Calculated properties

According to r2SCAN+rVV10, non-crystalline B$_{25.7}$Y$_{6.4}$P$_{5.7}$O$_{62.3}$ (remark: a learned potential made the glass) has a harmonic heat capacity (100 K) of 0.273 J/(g K), a harmonic heat capacity (150 K) of 0.403 J/(g K), a harmonic heat capacity (200 K) of 0.514 J/(g K), a harmonic heat capacity (250 K) of 0.610 J/(g K), a harmonic heat capacity (300 K) of 0.693 J/(g K) and a harmonic heat capacity (400 K) of 0.825 J/(g K).
At the r2SCAN+rVV10 level, non-crystalline Hf$_{22}$Y$_{9.4}$Si$_{3.5}$O$_{65.1}$ (remark: a learned potential made the glass) shows a harmonic heat capacity (500 K) of 0.375 J/(g K) and a harmonic heat capacity (600 K) of 0.388 J/(g K).
At the r2SCAN+rVV10 level, non-crystalline Ge$_{13.9}$Nb$_{10.1}$Si$_{7.6}$O$_{68.4}$ (remark: a learned potential made the glass; the cells have voids) shows a harmonic heat capacity (100 K) of 0.219 J/(g K), a harmonic heat capacity (150 K) of 0.323 J/(g K), a harmonic heat capacity (200 K) of 0.406 J/(g K), a harmonic heat capacity (250 K) of 0.472 J/(g K), a harmonic heat capacity (300 K) of 0.524 J/(g K) and a harmonic heat capacity (400 K) of 0.599 J/(g K).
According to r2SCAN+rVV10, non-crystalline Al$_{38.4}$Sr$_{2}$O$_{59.6}$ (remark: a learned potential made the glass) has a harmonic heat capacity (100 K) of 0.217 J/(g K), a harmonic heat capacity (150 K) of 0.382 J/(g K), a harmonic heat capacity (200 K) of 0.529 J/(g K), a harmonic heat capacity (250 K) of 0.652 J/(g K), a harmonic heat capacity (300 K) of 0.748 J/(g K) and a harmonic heat capacity (400 K) of 0.881 J/(g K).
At the r2SCAN+rVV10 level, non-crystalline SnGeTe (atomic ratio Sn:Ge:Te = 12:22:66) (remark: a learned potential made the glass) shows a harmonic heat capacity (100 K) of 0.179 J/(g K), a harmonic heat capacity (150 K) of 0.198 J/(g K), a harmonic heat capacity (200 K) of 0.206 J/(g K), a harmonic heat capacity (250 K) of 0.210 J/(g K), a harmonic heat capacity (300 K) of 0.212 J/(g K) and a harmonic heat capacity (400 K) of 0.215 J/(g K).
According to r2SCAN+rVV10, non-crystalline Si–B–O–N (35.8 at.% Si, 4.4 at.% B, 22.7 at.% O and 37 at.% N) (remark: a learned potential made the glass) has a harmonic heat capacity (100 K) of 0.184 J/(g K), a harmonic heat capacity (150 K) of 0.337 J/(g K), a harmonic heat capacity (200 K) of 0.478 J/(g K), a harmonic heat capacity (250 K) of 0.603 J/(g K), a harmonic heat capacity (300 K) of 0.709 J/(g K) and a harmonic heat capacity (400 K) of 0.872 J/(g K).
At the r2SCAN+rVV10 level, non-crystalline Zn$_{28.9}$Si$_{9.6}$Ga$_{5.3}$O$_{56.1}$ (remark: a learned potential made the glass) shows a harmonic heat capacity (500 K) of 0.635 J/(g K) and a harmonic heat capacity (600 K) of 0.659 J/(g K).
At the r2SCAN+rVV10 level, non-crystalline Si$_{23}$Ge$_{10.3}$O$_{66.7}$ (remark: a learned potential made the glass) shows a harmonic heat capacity (500 K) of 0.811 J/(g K) and a harmonic heat capacity (600 K) of 0.861 J/(g K).
According to r2SCAN+rVV10, non-crystalline In$_{20.7}$Zn$_{9.8}$W$_{7.2}$O$_{62.3}$ (remark: a learned potential made the glass) has a harmonic heat capacity (500 K) of 0.421 J/(g K) and a harmonic heat capacity (600 K) of 0.434 J/(g K).
According to DFT-r2SCAN, a-CoCrB (atomic ratio Co:Cr:B = 83:5:12) (remark: a learned potential made the glass; some cells are partly ordered) has a harmonic heat capacity (500 K) of 0.452 J/(g K) and a harmonic heat capacity (600 K) of 0.458 J/(g K).
At the r2SCAN+rVV10 level, amorphous Zr64Ti36 oxide (remark: a learned potential made the glass) shows a harmonic heat capacity (500 K) of 0.618 J/(g K) and a harmonic heat capacity (600 K) of 0.639 J/(g K).
According to r2SCAN+rVV10, amorphous Ge30Sb8Se35Te27 (remark: a learned potential made the glass) has a harmonic heat capacity (500 K) of 0.262 J/(g K) and a harmonic heat capacity (600 K) of 0.264 J/(g K).